Calculated properties

Crystal	Space group	Case	Theory	Remark	Result
In7P2As5	R3m, no. 160	As_{P}^{0} (site 2 of 2), 42-atom cell, chemical potentials of the pure elements	r2SCAN	-	E_f -0.07 eV
Al2NP (11-20)	R3m, no. 160	8.6 Å thick film	HSE06	-	calculated Eg 1.42 eV
GeSiO4	P-421m, no. 113	V_{Si}^{0}, 24 atoms/cell	PBEsol	doubtful: the moment doesn't fit the electron count, so bands are partly filled on this k-mesh	total magnetic moment per cell 3.637 μB; maximum local spin moment 0.498 μB
Si5C7	P1, no. 1	-	HSE06	-	calculated Eg 1.78 eV
Mo3ReS8	-	sheet	r2SCAN	-	E_vac − EF 4.54 eV
MoPBr	-	V_{P}^{0} in a sheet, 36-atom cell, chemical potentials of the pure elements	r2SCAN	-	E_f 2.00 eV
Li4NH (lithium nitride hydride)	-	(001) film, thickness ≈ 10 Å	PBE0@PBE	-	ionization potential (IP) 3.60 eV
MoWTe4	P21/m, no. 11	Sb_{W}, site fraction 1/4	rVV10	-	density of states within about 0.4 eV of the Fermi energy 0.430 states/eV per atom